{"compound": "BeHg4Se5", "space_group": "I-4", "method": "vdW-DF2", "V/N [Å^3/atom]": 30.1}
{"compound": "Cu2AgZn", "space_group": "P4/mmm", "method": "HSE06", "remark": "without LO-TO splitting", "ω_max(Γ) [cm⁻¹]": 193}